Computed values

At the r²SCAN level, Ca4AsSbO (I4mm) (+1.6% biaxial strain parallel to (100)) shows a calculated E_gap of 1.45 eV.
At the HSE level, Re3Ga (Fm-3m) shows a calculated E_gap of 0.00 eV.
According to GGA-PBEsol, Al5ScN6 (P3m1) has an electron effective mass m* of 0.96 m₀.
According to evGW0@r2SCAN, SiO2 (C2221) has a calculated E_gap of 9.33 eV. Experimentally, SiO2 (phase not stated) has a band gap of 8.8 eV.
According to r²SCAN, ordered Sn0.2Ge0.8 (Imma) ((100) plane strained biaxially by +2.4%, remaining dimensions unchanged) has a lowest q = 0 optical phonon frequency ν_opt (minus sign if imaginary) of 51.01 cm^-1.
At the WC level, ZrGeO4 (zirconium orthogermanate) (Cmmm) (+0.75% biaxial strain parallel to (001)) shows a calculated E_gap of 1.36 eV.
At the r²SCAN level, Mo3C2 (R-3c) (remark: doubtful) shows a bulk resistivity at room temperature of 99.0 uOhm cm. In experiments on Mo3C2 (phase not stated), the resistivity is 49 μΩ cm (298 K).
At the MACE-MPA-0 (machine-learned potential) level, PdMoGe (P-62m) (remark: doubtful: it relaxed to a cell whose proportions differ from the given one's by over 8%) shows an average volume per atom of 14.9 Å3/atom.
At the r²SCAN level, Ba9Te2Se (C2/m) shows a longitudinal wave speed cL in a polycrystal of 2.239 km/s, a S-wave velocity of the polycrystalline material of 1.098 km/s and an elastic Debye temperature θD of 95.07 K.
According to PET-OMat-S (machine-learned potential), ordered Ta0.5Nb1.5CN (P-6m2) has a G_VRH of 148.6 GPa, a Young's modulus (Voigt–Reuss–Hill average) of 382.6 GPa, an elastic stiffness c11 of 519.5 GPa, an elastic stiffness c12 of 190.2 GPa, an elastic stiffness c13 of 185.8 GPa and an elastic stiffness c33 of 538.8 GPa.
At the OFR2 level, Hf3Si2 (P4/mbm) (-3% biaxial strain in the (110) plane) shows a density of states within about 0.2 eV of the Fermi energy of 0.656 states/eV per atom, a strain energy of 30.50 meV atom⁻¹ and an average in-plane normal stress (+ tensile, − compressive) of -9.391 GPa.
At the LDA level, YLaO2H2 (P-4m2) (1/1 superlattice) shows a formation energy per atom of -2.47 eV atom⁻¹.
According to HSE, Sn3NO4F3 (R3) has a lowest q = 0 optical phonon frequency ν_opt (minus sign if imaginary) of 43.07 cm^-1.
At the PET-OMat-S (machine-learned potential) level, ordered Mg2Zn0.5Cd0.5As2 (Cm) shows a formation energy per atom of -0.38 eV atom⁻¹.
According to r²SCAN, ordered Ga0.2Al0.8N (Imm2) has a lowest q = 0 optical phonon frequency ν_opt (minus sign if imaginary) of 165.2 cm^-1, a κl,avg (300 K) of 114.8 W m-1 K-1 and an isotropic average of the lattice thermal conductivity tensor at room temperature in the absence of isotopic disorder of 118.8 W m-1 K-1.
According to HSE, Zn3SeC3 (P-6m2) has a lowest q = 0 optical phonon frequency ν_opt (minus sign if imaginary) of -496.4 cm^-1.